Formula & Symmetry & System & Method & Density of states within about 0.2 eV of the Fermi level [states/eV per atom] \\
\hline
hcp Pd & P63/mmc & - & r²SCAN & 2.202 \\
RuNiAl2 & - & (110) film, about 10 Å thick, with Ti for the outermost Al & r²SCAN & 0.564 \\